When PMe3 adsorbed on α-cristobalite SiO2(101) with 4.9 single silanols per nm² (coverage 0.61 per nm², intact) is calculated with r2SCAN+rVV10, the q_ads (Bader, net) is 0.11 e and the vacuum level shift ΔE_vac due to adsorption is -0.46 eV. When the etch step (*N)2(*NH)SiF + H2O(g) → (*N)(*NH)SiF(OH) + *NH (H2O breaking the Si-N back bond (to *N)) on (0001)-oriented β-Si₃N₄ covered by OH and NH species at respective areal densities of 6.0 and 6.0 per nm² (1.50 nm² cell) is calculated with HSE06-D3(BJ)//r2SCAN+rVV10 with a ωB97M-V cluster correction (remark: r2SCAN+rVV10 missed its lab check on barriers; a higher saddle may lie on the way; the saddle covers only a later part of the step; the saddle may be that of another motion; the surface is metastable, as it has a lower form), the forward barrier from the adsorbed state is 1.85 eV and the transition-state energy relative to the separated reactants is 1.32 eV. We ran DFT-r2SCAN on LiNbO3 (R3c) (LiNbO3-type structure, in tension along [10-10], other stresses relaxed) and found that its true stress σ at a tensile strain of 1% is 1.70 GPa, its true stress σ at a tensile strain of 2.5% is 4.01 GPa, its true stress σ at a tensile strain of 5% is 7.18 GPa, its true stress σ at a tensile strain of 7.5% is 9.40 GPa, its true stress σ at a tensile strain of 8.8% is 9.91 GPa and its true stress σ at a tensile strain of 10% is 9.72 GPa. We ran rev-vdW-DF2 on the reaction Ta(N(CH3)2)5(NH)* → Ta(N(CH3)2)5* + NH* on N-terminated ε-TaN(10-11) and found that its Ta-N separation at the saddle point for the dissociating bond is 3.00 angstrom, its abs(ν_imag) at the TS, rigid slab is 38 1/cm, its q_Bader(ads) at the TS is -1.14 e and its zero-point vibrational energy correction to the forward reaction barrier is 0.00 eV. We ran transition-state theory on rev-vdW-DF2//r2SCAN+rVV10 (no better than guessing on published processes) on the initial uptake of Mo(CO)6 with no inhibitor on 2×1 reconstruction of Si(100) saturated with one Cl per dimer atom, compared against amorphous SiO₂ carrying 4.1 OH per nm² (precursor at 10 Pa) (remark: this method missed its lab check on sticking probabilities; first steps on ideal surfaces, not a film's selectivity; one patch of a glass that a learned potential made; the slab has a lower form; this approach missed its lab check on selectivity) and found that its uptake-rate ratio of chlorine-passivated silicon to SiO₂ at 150 °C (log10 scale) is -7.6, its uptake-rate ratio of chlorine-passivated silicon to SiO₂ at 250 °C (log10 scale) is -5.8 and its uptake-rate ratio of chlorine-passivated silicon to SiO₂ at 350 °C (log10 scale) is -4.7. We ran RPBE + Boltzmann transport with electron-phonon scattering on CsCl-type LiPd (Pm3̄m, no. 221) (remark: the same calculation in r2SCAN missed its lab check) and found that its resistivity due to electron-phonon scattering at 295 K is 3.09 μΩ-cm and its λ_mfp at 295 K, from ρλ/ρe-ph is 35.7 nm. We ran DFT-PBEsol on an interstitial tin atom in cobalt disilicide (Fm3̄m, no. 225) (remark: not checked against measurements; may not be converged with the cell's size) and found that its relative formation energy of Sn (most stable site = 0) under extreme Co-rich conditions, at which a native defect forms at no energy cost is 3.81 eV, its relative formation energy of Sn (most stable site = 0) under extreme Si-rich conditions, at which a native defect forms at no energy cost is 3.38 eV and its formation energy relative to the most stable Sn site, at the midpoint of the chemical potential range is 3.60 eV. We ran harmonic transition-state theory on rev-vdW-DF2 on HF* + O* → OH* + F* over Mo(110) at an O precoverage of 6.2 per nm² (1.12 nm² cell) (remark: this method missed its lab check on clean surfaces' barriers) and found that its log10 of the site-normalized forward rate constant in s⁻¹ at unit coverages, 200 °C is 12.7, its log10 of the site-normalized forward rate constant in s⁻¹ at unit coverages, 300 °C is 12.8, its log10 of the site-normalized forward rate constant in s⁻¹ at unit coverages, 400 °C is 12.8 and its log10 of the reverse rate coefficient in s⁻¹ per surface site at 300 °C, for unit coverages of the reacting species is 7.5. We ran r2SCAN+rVV10 on W(CO)₆ adsorbed on single-layer MoS₂ without a substrate (coverage 0.72 per nm², intact) and found that its energy cost of deforming the surface to its adsorbed geometry is 0.00 eV, its molecular deformation energy on adsorption is 0.01 eV, its ΔE_int of the deformed adsorbate and slab is -0.38 eV and its non-local van der Waals contribution to the adsorption energy is -0.32 eV. We ran DFT-r2SCAN on wz-GaN:Sr,Hf with 4.17% Sr and 4.17% Hf as percentages of all cation sites (stress-free, one quasi-random Ga44Sr2Hf2N48 cell, single domain) (remark: not checked against measurements) and found that its elastic stiffness coefficient c11 (Voigt notation) is 320 GPa, its elastic stiffness coefficient c12 (Voigt notation) is 130 GPa, its elastic stiffness coefficient c13 (Voigt notation) is 102 GPa, its elastic stiffness coefficient c33 (Voigt notation) is 335 GPa and its elastic stiffness coefficient c44 (Voigt notation) is 86 GPa. When the band of the wag of OH2 bonded to Ga (mixed with the bend of OH bonded to Ga; the higher in wavenumber of 2 such; 2 modes per cell) on GaN(0001) with three OH and one H₂O per four surface Ga atoms (one adsorbate on each) (1.0 nm² cell) is calculated with r2SCAN+rVV10 (remark: the slab has an unscreened polarization field), the contrib. of named motion to band is 70 %. When gaseous HfC10H30N6Si, the monomer of Hf2(C6H18N4Si)2(NMe2)4 (C6H18N4Si has SMILES CN(C)[Si]([N-2])(N(C)C)N(C)C) (from the crystal with space group P21/c, 2 formula units per primitive cell) is calculated with rev-vdW-DF2, the dipole moment is 3.81 D and the smallest harmonic vibrational wavenumber ν̃_min is 19 1/cm. We ran r2SCAN+rVV10 on a free-standing (100) film of 6 cation layers cut from polar orthorhombic (Pca21) HfO2 (polar axis c, with 1 × (O replaced by 2 Cl) on each face per 25 Å² cell) (remark: not checked against measurements) and found that its average bond length d_avg of surface O coordinated to 3 metal atoms is 2.09 angstrom, its mean Bader charge of 3-coordinate oxygen at the surface is -1.29 e, its average bond length d_avg of surface O coordinated to 4 metal atoms is 2.18 angstrom and its mean Bader charge of 4-coordinate oxygen at the surface is -1.34 e. We ran harmonic transition-state theory on RPBE//rev-vdW-DF2 on CNC(CH₂)NC* dissociation to CH₂CNC* + CN* on CN-precovered Ru(0001) (3.9 CN nm⁻²) (1.02 nm² cell) (remark: the layer rearranges into a higher form than its reference, and a lower one may exist) and found that its log10 of the forward rate constant in s⁻¹ at 200 °C is 2.3, its log10 of the forward rate constant in s⁻¹ at 300 °C is 4.3, its log10 of the forward rate constant in s⁻¹ at 400 °C is 5.7 and its log10 of the reverse rate coefficient in s⁻¹ per surface site at 300 °C, for unit coverages of the reacting species is 7.1. We ran r2SCAN+rVV10 on Zn single atom on free-standing 1H-phase MoS₂ monolayer with one Nb dopant occupying one Mo site (at the transition state for passing through) and found that its normal distance to the central plane of the 2D layer is 0.00 angstrom, its Bader charge of Zn is 0.56 e, its Hirshfeld spin population of Zn, N↑ − N↓ is 0.04 μ_B, its total magnetic moment is 1 μ_B, its shortest Zn-S distance is 2.24 angstrom and its shortest Zn-Mo distance is 2.40 angstrom. We ran r2SCAN + T-matrix and Boltzmann transport on a magnesium substitutional on tin in rutile tin(IV) oxide (P4₂/mnm, no. 136) (charge -2, no free-carrier scattering, averaged over directions) (remark: this method missed its lab check on dopants that give free carriers; the defect's scattering is probably a little low) and found that its lattice contribution to the thermal conductivity at 300 K with 1 × 10¹⁷ defects per cm³ is 47.1 W m⁻¹ K⁻¹, its lattice thermal conductivity at 300 K for a defect concentration of 1 × 10¹⁸ cm⁻³ is 47.0 W m⁻¹ K⁻¹, its 300 K lattice thermal conductivity at a defect density of 1E19 cm-3 is 45.7 W m⁻¹ K⁻¹, its kph (300 K, defect conc. 1e20 cm⁻³) is 37.5 W m⁻¹ K⁻¹ and its lattice thermal conductivity κL (300 K, 1e21 defects/cm³) is 19.2 W m⁻¹ K⁻¹. We ran ωB97M-V//ωB97X-D3(BJ) on the gas-phase dissociative ionization e⁻ + SeH(NMe2) → SeH + NMe2⁺ + 2 e⁻ (remark: not checked against measurements; a ground state's spin is unsure; the ion is taken intact, though it has a lower isomer) and found that its thermochemical threshold at 0 K is 10.79 eV. When one Fe atom on freestanding single-layer h-BN with an isolated B monovacancy is calculated with r2SCAN+rVV10 (remark: not checked against measurements; leaving the opening costs more), the activation energy for penetration of the sheet from the site where it lands is 1.01 eV. When the gas-phase silylation Ir(acac)(CO)2 + SiH4 → Ir(SiH3)(CO)2 + Hacac (Hacac: acetylacetone (enol), acac: acetylacetonate) is calculated with ωB97M-V//ωB97X-D3(BJ) (remark: not checked against measurements), the ΔHTS (298 K, singlet, step 1 of 2, vs. separated reactants) is 57.3 kJ/mol. When gaseous GaMe2(CH2tBu) (name: dimethyl(neopentyl)gallium) is calculated with PBE0-D3(BJ)//ωB97X-D3(BJ) (remark: not checked against measurements; the ion is at best metastable), the adiabatic EA is -0.04 eV and the first VDE of the corresponding monoanion is 0.79 eV. We ran r2SCAN+rVV10 on a shorted TiN/BaTiO₃/TiN ferroelectric capacitor (tetragonal P4mm film, all layers (001)-oriented) (17 cation planes thick, ending in TiO2, rock-salt TiN strained to fit the film, abrupt single-domain model, at the interface that the polarization points away from) (remark: not checked against measurements; the electrode is strained by up to 6.1%) and found that its number of contacts per unit area between film O and electrode Ti atoms is 12.7 per nm², its shortest distance from a film oxygen atom to an electrode titanium atom is 2.03 angstrom, its mean contact distance between the film's oxygen and the electrode's titanium atoms is 2.03 angstrom, its number of contacts per unit area between film Ti and electrode N atoms is 6.4 per nm², its shortest distance from a film titanium atom to an electrode nitrogen atom is 2.15 angstrom and its mean contact distance between the film's titanium and the electrode's nitrogen atoms is 2.15 angstrom. We ran DFT-r2SCAN on antipolar orthorhombic (Pbca) Hf0.5Zr0.5O2 with Ce on 9.38% of the cation sites (stress-free, one quasi-random Zr15Hf14Ce3O64 cell) (remark: not checked against measurements) and found that its energy relative to the polar orthorhombic Pca2_1 phase is -6.9 meV per formula unit. We ran CCSD(T)//ωB97X-D3(BJ) on the gas-phase reaction between TiBr₄ and CH₃ yielding TiBr₃ and CH₃Br by abstraction (remark: the same calculation in ωB97M-V missed its lab check on transition metals' reaction enthalpies) and found that its ΔH_rxn at 298 K is 22.1 kJ/mol. We ran ωB97M-V/SMD//B3LYP-D4 on the aqueous cleavage of the Si-Sb bond of SiH2(OH)-SbH2 (a cluster model of antimony-doped silicon) by HF (3 further explicit waters, etchant at 1 mol/L, associative path) (remark: this method missed its lab check) and found that its electronic energy of the reactant complex relative to the isolated reactants is -27.7 kJ/mol, its electronic energy ΔE of transition state 1 (2 hydrogen transfers and Si–F bond formation) referenced to the free reactants is 1.2 kJ/mol, its ΔE_elec of the first intermediate (adduct) vs. separated reactants is -14.5 kJ/mol, its electronic energy of the second transition state (Si–Sb bond breaking) with respect to the isolated reactants is -2.8 kJ/mol, its ΔE_elec of INT2 (bond broken, new group on the center) vs. separated reactants is -22.0 kJ/mol and its third-step (H transfer) transition-state electronic energy relative to the reactants at infinite separation is -12.4 kJ/mol. We ran a collision-limit estimate on r2SCAN-D4//PBE0-D3(BJ) on the gas-phase reaction Co(CO)2(NO)(py) → Co(CO)(NO)(py) + CO (py: pyridine) (remark: not checked against measurements; the functionals disagree widely; the program warned about an electronic state) and found that its log10 of an upper bound on the high-pressure rate constant in s⁻¹ at 200 °C is -0.3, its log10 of an upper bound on the high-pressure rate constant in s⁻¹ at 300 °C is 2.9 and its log10 of an upper bound on the high-pressure rate constant in s⁻¹ at 400 °C is 5.2. When the reaction Si-O + HCl → Si-Cl + H-O of one molecule with one Si-O bond in amorphous Si2N2O (at one 1.63 Å bond picked for a low transition state and for a low product, with the attacked Si bonded to 3 O and 1 N, and the leaving O to 2 Si at an angle of 120° to the bond, in the product) is calculated with r2SCAN+rVV10 (remark: a learned potential made the glass; the attacked bond doesn't fully break), the Bader charge on the attacked Si atom is 3.15 e, the q_Bader(leaving O) is -1.57 e, the Bader charge on the Cl atom of the molecule is -0.74 e and the Bader charge on the transferred H atom is 0.68 e. We ran PBEsol (partly with r2SCAN force constants) + T-matrix and Boltzmann transport on a nickel substitutional on carbon in 4H-carborundum (4H polytype, quasi-cubic (k) C site, charge +2, Ni relaxed off the site, like an interstitial beside a vacancy, no free-carrier scattering, averaged over directions) (remark: the same calculation in r2SCAN missed its lab check on dopants that give free carriers; the defect's scattering is probably a little low; from a small supercell, whose images affect the defect strongly) and found that its lattice contribution to the thermal conductivity at 300 K with 1 × 10¹⁷ defects per cm³ is 422 W m⁻¹ K⁻¹, its lattice thermal conductivity at 300 K for a defect concentration of 1 × 10¹⁸ cm⁻³ is 395 W m⁻¹ K⁻¹, its 300 K lattice thermal conductivity at a defect density of 1E19 cm-3 is 282 W m⁻¹ K⁻¹ and its kph (300 K, defect conc. 1e20 cm⁻³) is 126 W m⁻¹ K⁻¹. When gaseous RuBr2(CO)4 (name: dibromotetracarbonylruthenium) is calculated with binary-encounter-Bethe (BEB) theory on Hartree-Fock orbitals with an ωB97M-V threshold (remark: not checked against measurements; Hartree-Fock's electronic state may differ from DFT's), the electron-impact total ionization cross section (TICS) at 70 eV is 21.7 Å², the electron-impact total ionization cross section (TICS) at 100 eV is 21.5 Å², the electron-impact total ionization cross section (TICS) at 200 eV is 17.6 Å², the electron-impact total ionization cross section (TICS) at 500 eV is 10.6 Å² and the electron-impact total ionization cross section (TICS) at 1000 eV is 6.53 Å². We ran LC-ωPBE-D3(BJ)/SMD//B3LYP-D4 on aqueous Si–F bond cleavage in Si(OH)F₂-F by H2O with the assistance of HF (3 further explicit waters, etchant at 1 mol/L, an alternative to the lowest path found, associative path) (remark: this method missed its lab check) and found that its Gibbs free energy barrier at 25 °C (largest rise from the reactants or any preceding minimum) is 64.0 kJ/mol. When an O atom (of a hydroxyl; neighbours Ga at 1.88 Å (which has 4 O), Ga at 2.08 Å (5 O); H at 0.977 Å; 0.98 Å from the defect) at interstitial H (charge +1; as a hydroxyl; nearest metals Ga at 2.4 Å, Ga at 2.5 Å, Ga at 2.5 Å, Ga at 2.7 Å and Ga at 2.8 Å) in a-Ga₂O₃ is calculated with LAK with a full core hole on r2SCAN geometries (remark: such values missed their lab check; a learned potential made the glass), the chemical shift of the O K absorption edge onset vs. the same atom with the defect absent is 1.42 eV and the O K-edge absorption centroid shift relative to the same atom without the defect is 1.25 eV. When NH₃ on the Al-terminated (110) surface of Al₃Ta is calculated with detailed balance with unit sticking on RPBE//rev-vdW-DF2 (remark: the same calculation in rev-vdW-DF2 missed its lab check on binding energies), the log10 of the desorption rate constant in s⁻¹ at 200 °C is 10.1, the log10 of the desorption rate constant in s⁻¹ at 300 °C is 10.8 and the log10 of the desorption rate constant in s⁻¹ at 400 °C is 11.4. We ran ωB97M-V//ωB97X-D3(BJ) on the gas-phase dissociation SiMe(vinyl) → SiMe + C2H3 (remark: not checked against measurements) and found that its dissociation energy at 0 K is 3.70 eV.